DFT results

| Formula | Symmetry | Case | Functional | Lattice constant a [Å] | Lattice constant c [Å] | Mean distance from the doped site to its 6 nearest neighbours [Å] | Change in volume per atom [%] |
|---|---|---|---|---|---|---|---|
| Sc8C3Se4O | R-3m | S substituting for Se (site 1 of 2), 1 in 8 | DFT (r2SCAN) | 6.971 | 18.14 | 2.629 | -0.793 |